Computed values

Calculations on C12H2Cl2N8O14 (P21/c) with r²SCAN+rVV10 yield a dNN(C–Cl) of 1.69 Å. Calculations on C12H15ClN4O7 (P-1) with r²SCAN+rVV10 yield a principal component of the electric field gradient at the chlorine site of 36.0 ×10²¹ V/m², a ηQ(Cl) of 0.12, a size of the Cl NMR quadrupolar coupling CQ of 71.1 MHz and a highest Cl NQR frequency of 35.6 MHz. Calculations on KNaPb2Cl6 (R3) with r²SCAN+rVV10 yield an atomic volume of 30.3 A^3/atom. With r2SCAN meta-GGA, we obtain for TaSbO4 (Pnna) an energy separation between the two highest valence bands of 0.00 eV. With r2SCAN meta-GGA, we obtain for Zn2GaSbO6 (R3) an n-type DOS effective mass of 0.25 m_e, a conduction-band effective DOS at 300 K of 3e+18 cm^-3, an energy separation to the next conduction band of 4.31 eV, an effective mass (holes) of 3.4 m_e, a density of states effective mass of holes of 7.0 m_e and a valence-band effective DOS at 300 K of 4.7e+20 cm^-3. Calculations on ZrNi (Pmma) with r2SCAN meta-GGA yield an unscreened Drude plasma frequency ħω_p of 4.18 eV, a lowest bare plasma energy over all polarisations of 3.36 eV, a lowest plasmon frequency of 15.09 eV, an absorptance averaged over the solar spectrum in the opaque limit of 45 %, a luminous transmittance of a 10 nm thick film of 25 % and a spectral extent of optical hyperbolicity of 0.00 eV. With r2SCAN meta-GGA, we obtain for Ba3ZnRu2O9 (P63/mmc) an E_hull of 0.0 meV atom⁻¹, a cohesive energy Ec of 5.18 eV atom⁻¹ and a volumetric mass density of 6.66 g cm⁻³. With r2SCAN meta-GGA, we obtain for ZrRhIrPt (Pmmm) an ε2^inter(0.5 eV) of 10, an ε2^inter(0.75 eV) of 31, an ε2^inter(1 eV) of 40, an ε2^inter(1.25 eV) of 31, an ε2^inter(1.5 eV) of 28 and an ε2^inter(2 eV) of 18. Calculations on K2UZr2Se6 (C2/m) with HSE06 hybrid DFT yield a calculated VBM–CBM gap of 0.00 eV. Calculations on 1T-VCl2 with r²SCAN+U+rVV10 yield a mean local plus induced spin moment per V atom of 3 μ_B. With r2SCAN meta-GGA, we obtain for Y5Mg2Ni2 (Cmce) a volume-specific absorption cross-section σ_abs/V of a small sphere in H₂O (400–700 nm) of 20 μm²/μm³ and a volume-specific absorption cross-section σ_abs/V of a small sphere in H₂O (700–1350 nm) of 5.7 μm²/μm³. Calculations on FePd5Cu2 (Fmm2) with r2SCAN meta-GGA yield a principal component of the electric field gradient at the iron site of -0.63 ×10²¹ V/m², a ηQ(Fe) of 0.80, a principal component of the electric field gradient at the copper site of -0.99 ×10²¹ V/m², a ηQ(Cu) of 0.97, a size of the Cu NMR quadrupolar coupling CQ of 5.24 MHz and a highest Cu NQR frequency of 3.00 MHz. With r2SCAN meta-GGA, we obtain for Pd2Pt2Sn (C2/m) a R at λ = 450 nm of 53 %, a R at λ = 550 nm of 61 %, a R at λ = 633 nm of 63 % and a R at λ = 650 nm of 63 %. Calculations on Ra3SiO5 (I4/mcm) with r²SCAN + spin-orbit coupling yield a valence-band spin-splitting energy of 0.00 meV, a valence-band spin-splitting strength αv of 0.00 eV Å, a spin-splitting energy ΔE (CB) of 0.00 meV and a conduction-band spin-splitting coefficient α of 0.00 eV Å. Calculations on La2IrTe (R-3m) with r²SCAN+rVV10 yield a mean net atomic charge of La from Bader analysis of 1.52 e, a mean net atomic charge of Ir from Bader analysis of -1.79 e and a mean net atomic charge of Te from Bader analysis of -1.24 e. Calculations on ZnTaNbO6 (P-31c) with r2SCAN meta-GGA yield a principal component of the electric field gradient at the oxygen site of 3.45 ×10²¹ V/m², a ηQ(O) of 0.25, a size of the O NMR quadrupolar coupling CQ of 2.13 MHz and a highest O NQR frequency of 0.632 MHz.